First-principles data

gas-phase DEA reaction SeI3 + e⁻ → SeI2⁻ + I by r2SCAN-D4//ωB97X-D3(BJ) (remark: not checked against measurements) => thermochemical threshold energy at 0 K -1.98 eV
zincblende Ge0.5Si0.5 (F-43m, No. 216), magnesium-for-germanium substitution, ordered host lattice, charge-neutral defect, N↑ − N↓ = 2 by r2SCAN + T-matrix and Boltzmann transport (remark: this method missed its lab check; leaves out scattering by the defect's spin or reorientation; the change in the bonds probably reaches beyond the atoms calculated; rough, as its electronic state depends on the k-points; the real, disordered material conducts heat much less well; sensitive to a small gap between the defect's levels) => lattice thermal conductivity at 300 K (1e17 defects/cm³) 127 W/(m K), lattice thermal conductivity at 300 K (1e18 defects/cm³) 123 W/(m K), lattice thermal conductivity at 300 K (1e19 defects/cm³) 94.8 W/(m K), lattice thermal conductivity at 300 K (1e20 defects/cm³) 43.1 W/(m K), lattice thermal conductivity at 300 K (1e21 defects/cm³) 14.1 W/(m K)
MoCp adsorbed on Si-terminated Mo5Si3(110) by RPBE//rev-vdW-DF2 (remark: the same calculation in rev-vdW-DF2 missed its lab check) => formation energy (against Mo(s), CH4(g) and H2(g)) 5.44 eV
gas-phase reaction Si(nPr)Cl3 → SiCl3 + nPr by ωB97M(2)//PBE0-D3(BJ) => bond dissociation enthalpy at 298 K 390.4 kJ/mol
thermal ALD of NiSi2 on Si-terminated NiSi2(111) using NiCl2 and then Si3H8, doses: 10 Pa for 2 s then 100 Pa for 10 s, with 5 s purges by a mean-field microkinetic model on rev-vdW-DF2 (worse than guessing on published processes) (remark: this model missed its lab check; growth from the precursor alone may be false; some by-products' volatility is assumed; saturation is unsure, as dense layers rebuild the surface; self-limited growth; the amount may depend on the film's assumed reach; growth may be false, as a reactant would probably just condense) => net Ni growth per cycle (200 °C) 23 atoms/nm², net Si growth per cycle (200 °C) 46 atoms/nm²
wurtzite Al0.67Sc0.33N doped with 16.7% B on the cation sites, (0001) film, biaxial strain ε = 0%, one quasi-random cation arrangement in an Al24Sc16B8N48 cell by DFT (LDA) (remark: not checked against measurements) => lattice constant a 3.199 Å, lattice constant c 4.764 Å
beta-Ga2O3, carbon-for-gallium substitution, tetrahedrally coordinated Ga site, q = +1, C displaced from the site after relaxation, defect density 1e20 cm⁻³, without free-carrier scattering by HSE06 (partly with r2SCAN force constants) + T-matrix and Boltzmann transport (remark: the same calculation in r2SCAN missed its lab check on dopants that give free carriers) => mean phonon-defect scattering rate from the mass change alone (1.5 THz) 0.25 ns⁻¹, mean phonon-defect scattering rate from the mass change alone (2 THz) 0.87 ns⁻¹, mean phonon-defect scattering rate from the mass change alone (3 THz) 3.5 ns⁻¹, mean phonon-defect scattering rate from the mass change alone (4 THz) 14 ns⁻¹, mean phonon-defect scattering rate from the mass change alone (6 THz) 49 ns⁻¹
PF* + * → F* + P* on Ni/Si-terminated NiSi(111), with * a surface site by RPBE//rev-vdW-DF2 => activation barrier from the adsorbed reactant 0.50 eV
gas-phase dissociative electron attachment e⁻ + Hf(NMe2)3(NEtMe) → Hf(NMe2)2(NEtMe)⁻ + NMe2 by B2GP-PLYP-D3(BJ)//ωB97X-D3(BJ) (remark: not checked against measurements) => thermochemical threshold energy at 0 K 4.03 eV
tetragonal polymorph of ZrO2 (P42/nmc) with 6.25% of its cation sites taken by La and 6.25% by Nb, no applied stress, one SQS realization with cell contents Zr28La2Nb2O64 by DFT (r2SCAN) (remark: not checked against measurements) => shortest edge of the pseudocubic cell 5.123 Å, middle edge of the pseudocubic cell 5.139 Å, longest edge of the pseudocubic cell 5.256 Å
Cl substituted for Cu at the (211) twin boundary of θ-phase CuAl2, solute on the most highly compressed Cu site, 0.74 nm² of boundary per solute atom by DFT (r2SCAN) (remark: not checked against measurements) => segregation energy from a substitutional site in bulk CuAl2 (negative if bound) 0.02 eV
symmetric tilt grain boundary in hcp Re with tilt axis [1-210] and grain boundary plane (30-34) by r2SCAN + Landauer transport (remark: this method missed its lab check; may depend on the cell's size; may not be converged) => specific resistance 1.14 fΩ m², mean electron reflection probability 58.7 %, Landauer conductance per area 0.5167 ×10¹⁵ S/m²